Calculated properties

Calculations on C on O's site next to C on O's site in α-Al2O3 (R-3c) (charge -1, spin 1/2, about C1 symmetry, nucleus: Al with 3 O at 1.79 to 1.84 Å and 2 C at 1.93 to 1.95 Å, 1.95 Å from the atom with the most spin) with r²SCAN on HSE06 geometries yield a quadrupole coupling eQVzz/h of ²⁷Al of -12.2 MHz and a net spin on the atom (in its Voronoi cell) of 0.093 electrons.
Calculations on a Fe dopant on an Al site (FeAl) in wurtzite AlN (charge 0, spin 5/2, about C3v symmetry, nucleus: Al with 4 N at 1.88 to 1.90 Å, 3.09 Å from the atom with the most spin, mean of 3 alike) with PBEsol on HSE06 geometries yield a quadrupole coupling eQVzz/h of ²⁷Al of 1.75 MHz and a net spin on the atom (in its Voronoi cell) of 0.013 electrons.